DFT (PBEsol) predicts that Cu₂ZrS₃ (C2/m, No. 12) (remark: doubtful) has an orientationally averaged effective hole mass (harmonic average) of 0.654 m_e.
DFT (PBEsol) gives SrB₂SiS₆ (P1, No. 1) (remark: doubtful) an orientationally averaged effective hole mass (harmonic average) of 1.341 m_e.
EV93 predicts that ZrSn₂S₃Se₃ (P3m1, No. 156) has an orientationally averaged effective hole mass (harmonic average) of 0.374 m_e.
DFT (PBEsol) gives LaAgCdP2 (P3m1) an orientationally averaged effective hole mass (harmonic average) of 0.243 m_e, an arithmetic mean of the Voigt and Reuss shear moduli of 38.81 GPa, a VRH Young's modulus of 100.7 GPa, an elastic stiffness constant C11 of 154.0 GPa and an elastic stiffness constant C12 of 50.06 GPa.